DFT results

[HSE06 with r2SCAN's spin-orbit shift] 2D heterostructure HfNBr/BiOI: computed band gap E_g of BiOI = 2.01 eV, computed band gap E_g of HfNBr = 2.97 eV
[HSE06 with r2SCAN's spin-orbit shift] 2D heterostructure WSSe/antimonene: computed band gap E_g of antimonene = 1.47 eV, computed band gap E_g of WSSe = 1.90 eV
[HSE06 with r2SCAN's spin-orbit shift] 2D heterostructure HfSe2/WTe2 (remark: unreliable, as it has next to no gap): computed band gap E_g of WTe2 = 1.14 eV, computed band gap E_g of HfSe2 = 1.13 eV
[HSE06 with r2SCAN's spin-orbit shift] BiOI on TeO2: computed band gap E_g of TeO2 = 3.67 eV, computed band gap E_g of BiOI = 2.01 eV
[HSE06 with r2SCAN's spin-orbit shift] MoO3 on PtO2: computed band gap E_g of PtO2 = 3.43 eV, computed band gap E_g of MoO3 = 3.04 eV
[HSE06 with r2SCAN's spin-orbit shift] 2D heterostructure WS2/MoSe2: computed band gap E_g of MoSe2 = 1.79 eV, computed band gap E_g of WS2 = 2.04 eV
[HSE06 with r2SCAN's spin-orbit shift] 2D heterostructure WTeSe/ZrSe2: computed band gap E_g of ZrSe2 = 1.08 eV, computed band gap E_g of WTeSe = 1.49 eV
[HSE06 with r2SCAN's spin-orbit shift] 2D heterostructure MoTe2/phosphorene: computed band gap E_g of phosphorene = 1.55 eV, computed band gap E_g of MoTe2 = 1.37 eV
[HSE06 with r2SCAN's spin-orbit shift] 2D heterostructure PbI2/MoO3 (remark: unreliable, as it has next to no gap): computed band gap E_g of MoO3 = 3.04 eV, computed band gap E_g of PbI2 = 2.54 eV
[HSE06 with r2SCAN's spin-orbit shift] 2D heterostructure PdSe2/ZrS2: computed band gap E_g of ZrS2 = 1.98 eV, computed band gap E_g of PdSe2 = 2.25 eV
[HSE06 with r2SCAN's spin-orbit shift] 2D heterostructure GeI2/phosphorene: computed band gap E_g of phosphorene = 1.55 eV, computed band gap E_g of GeI2 = 2.66 eV
[HSE06 with r2SCAN's spin-orbit shift] 2D heterostructure WSe2/MoxW1−xTe2 (x = 0.25): computed band gap E_g of Mo0.25W0.75Te2 = 1.22 eV, computed band gap E_g of WSe2 = 1.72 eV
[HSE06 with r2SCAN's spin-orbit shift] SnSe2 on WSSe (remark: unreliable, as it has next to no gap): computed band gap E_g of WSSe = 1.90 eV, computed band gap E_g of SnSe2 = 1.45 eV
[HSE06 with r2SCAN's spin-orbit shift] MoSTe on PtTeSe (remark: unreliable, as it has next to no gap): computed band gap E_g of PtTeSe = 1.13 eV, computed band gap E_g of MoSTe = 1.49 eV
[HSE06 with r2SCAN's spin-orbit shift] 2D heterostructure ZrSeS/ZrS2: computed band gap E_g of ZrS2 = 1.98 eV, computed band gap E_g of ZrSeS = 1.38 eV
[HSE06 with r2SCAN's spin-orbit shift] BiTeCl on HfSeS: computed band gap E_g of HfSeS = 1.41 eV, computed band gap E_g of BiTeCl = 1.54 eV
[HSE06 with r2SCAN's spin-orbit shift] 2D heterostructure MoSeS/MoxW1−xTe2 (x = 0.25): computed band gap E_g of Mo0.25W0.75Te2 = 1.22 eV, computed band gap E_g of MoSeS = 1.94 eV
[HSE06 with r2SCAN's spin-orbit shift] 2D heterostructure ZrS2/HfS2: computed band gap E_g of HfS2 = 2.01 eV, computed band gap E_g of ZrS2 = 1.98 eV
[HSE06 with r2SCAN's spin-orbit shift] PbFI on MoO3 (remark: unreliable, as it has next to no gap): computed band gap E_g of MoO3 = 3.04 eV, computed band gap E_g of PbFI = 2.77 eV
[HSE06 with r2SCAN's spin-orbit shift] 2D heterostructure WS2/ZrS2: computed band gap E_g of ZrS2 = 1.98 eV, computed band gap E_g of WS2 = 2.04 eV
[HSE06 with r2SCAN's spin-orbit shift] BiTeI on WSe2: computed band gap E_g of WSe2 = 1.72 eV, computed band gap E_g of BiTeI = 1.17 eV
[HSE06 with r2SCAN's spin-orbit shift] PbFI on BiTeCl: computed band gap E_g of BiTeCl = 1.54 eV, computed band gap E_g of PbFI = 2.77 eV
[HSE06 with r2SCAN's spin-orbit shift] 2D heterostructure HfS2/MoxW1−xSe2 (x = 0.5): computed band gap E_g of Mo0.5W0.5Se2 = 1.76 eV, computed band gap E_g of HfS2 = 2.01 eV
[HSE06 with r2SCAN's spin-orbit shift] 2D heterostructure PtSTe/MoxW1−xS2 (x = 0.25): computed band gap E_g of Mo0.25W0.75S2 = 2.05 eV, computed band gap E_g of PtSTe = 1.23 eV